First-principles data

(110)-oriented Ba₂S₃ surface (space group I4₁md), 4.3-Å-thick slab | PBE+D3(BJ) (remark: doubtful: it includes the strain energy of another functional's geometry) | surface energy 0.46 J/m2
TaW2Mo2 (space group I4/mmm), (110) surface, 6.8 Å film | SevenNet-0 (machine-learned potential) | surface energy 3.03 J/m2
(100)-oriented Ga₂Al₃P₂As₃ surface (space group Imm2), 6.0-Å-thick slab | PBE+D3(BJ) (remark: doubtful: it includes the strain energy of another functional's geometry) | surface energy 1.01 J/m2
(100)-oriented HfSi₂ surface (space group Fddd), 3.8-Å-thick slab | PET-MAD-S 1.6 (machine-learned potential) | surface energy 1.87 J/m2
(100)-oriented ZrCuInBi surface (space group P4/nmm), 4.2-Å-thick slab | optB88-vdW (remark: doubtful: it includes the strain energy of another functional's geometry) | surface energy 0.72 J/m2
(112̄0)-oriented Ge₃C surface (space group R3m), 7.3-Å-thick slab | DFT-PBE | surface energy 0.56 J/m2
(010)-oriented Ge₂Sc₂SeTe₄ surface (space group Cm), 8.6-Å-thick slab | DFT-r2SCAN | surface energy 0.24 J/m2
(110)-oriented HfZr₂Ti₂N₅ surface (space group I4/mmm), 4.5-Å-thick slab | PET-MAD-S 1.6 (machine-learned potential) | surface energy 1.52 J/m2
(112̄0)-oriented YTeCl surface (space group P6₃mc), 6.4-Å-thick slab | DFT-PBEsol | surface energy 0.57 J/m2
(100)-oriented Ag₂InAlSe₄ surface (space group I4̄), 15.0-Å-thick slab | DFT-PBEsol | surface energy 0.59 J/m2
(100)-oriented TaWMo surface (space group Fmm2), 6.3-Å-thick slab | DFT (LDA) | surface energy 3.98 J/m2
(010)-oriented PtPdGe₂ surface (space group P2₁/m), 5.5-Å-thick slab | PET-OMat-S (machine-learned potential) | surface energy 1.00 J/m2
(001)-oriented rock-salt MgS surface (space group Fm3̄m), 15.5-Å-thick slab | DFT (LDA) (remark: doubtful: it includes the strain energy of another functional's geometry) | surface energy 0.69 J/m2
(110)-oriented antifluorite Li₂Se surface, 4.3-Å-thick slab | MS2 (remark: doubtful: it includes the strain energy of another functional's geometry) | surface energy 0.45 J/m2
brookite TiO2 (space group Pbca), (010) surface, 13.8 Å film | PBE+U (remark: doubtful: it includes the strain energy of another functional's geometry) | surface energy 1.22 J/m2; vs expt.: TiO2 (brookite, Pbca): mean surface energy 1 J/m² (calorimetry)
(112̄0)-oriented GaAlP₂ surface (space group R3m), 7.8-Å-thick slab | DFT-r2SCAN (remark: doubtful: it includes the strain energy of another functional's geometry) | surface energy 0.97 J/m2